DFT results

When Ru–ring bond cleavage in Ru(cyclo[CCHCHCHCH])(CH3)(CO)2* on Ru(0001) to give adsorbed Ru(CH3)(CO)2 and adsorbed cyclo[CCHCHCHCH] is calculated with harmonic transition-state theory on RPBE//rev-vdW-DF2, the base-10 logarithm of the forward reaction rate constant in s⁻¹ at 200 °C is 2.2, the base-10 logarithm of the forward reaction rate constant in s⁻¹ at 300 °C is 4.0, the base-10 logarithm of the forward reaction rate constant in s⁻¹ at 400 °C is 5.4 and the log10(k_rev/s⁻¹) at 300 °C, per site at unit coverages is 9.5.
When the surface reaction CH3OH_ads → CH3_ads + OH_ads on Mo(110) with a F precoverage of 10.7 × 10¹⁴ atoms/cm² (supercell area of 1.12 nm²) is calculated with harmonic transition-state theory on r2SCAN+rVV10//rev-vdW-DF2 (remark: the same calculation in rev-vdW-DF2 missed its lab check on clean surfaces' barriers; the layer rearranges into a lower form than its reference; the layer has a lower arrangement that the search missed; counts from the reactant's rearranged layer; the top may be too high, as its layer is in a higher form than the reactant's), the base-10 logarithm of the forward reaction rate constant in s⁻¹ at 200 °C is 4.3, the base-10 logarithm of the forward reaction rate constant in s⁻¹ at 300 °C is 6.1 and the base-10 logarithm of the forward reaction rate constant in s⁻¹ at 400 °C is 7.4.
We ran harmonic transition-state theory on RPBE//rev-vdW-DF2 on splitting of surface-bound Rh(CF3C(O)CC(CF3)O)(CO)2 into surface-bound Rh(CO)2 and CF3C(O)CC(CF3)O on rhodium(111) (remark: the barrier may be far too high, as the path may not begin at the reactant's lowest pose) and found that its base-10 logarithm of the forward reaction rate constant in s⁻¹ at 200 °C is 9.4, its base-10 logarithm of the forward reaction rate constant in s⁻¹ at 300 °C is 10.2, its base-10 logarithm of the forward reaction rate constant in s⁻¹ at 400 °C is 10.7 and its log10(k_rev/s⁻¹) at 300 °C, per site at unit coverages is 7.5.
We ran harmonic transition-state theory on rev-vdW-DF2 on the elementary step SiHF2* → SiHF* + F* on Si-terminated MoSi2(10-11) (hexagonal phase) (remark: this method missed its lab check on barriers; the surface itself rearranges; a pose with a barely broken bond is lower) and found that its base-10 logarithm of the forward reaction rate constant in s⁻¹ at 200 °C is 12.1, its base-10 logarithm of the forward reaction rate constant in s⁻¹ at 300 °C is 12.2 and its base-10 logarithm of the forward reaction rate constant in s⁻¹ at 400 °C is 12.3.
When the surface reaction COH(ads) → OH(ads) + C(ads) on Si-terminated IrSi(011) (lattice constants b < a < c) is calculated with harmonic transition-state theory on optB88-vdW//rev-vdW-DF2 (remark: the same calculation in rev-vdW-DF2 missed its lab check on barriers), the base-10 logarithm of the forward reaction rate constant in s⁻¹ at 200 °C is 3.3, the base-10 logarithm of the forward reaction rate constant in s⁻¹ at 300 °C is 4.9, the base-10 logarithm of the forward reaction rate constant in s⁻¹ at 400 °C is 6.1 and the log10(k_rev/s⁻¹) at 300 °C, per site at unit coverages is 2.2.